In4GaNAs4 (I-4), (100) surface, 4.5 Å film / HSE03 / calculated smallest direct gap: 0.953 eV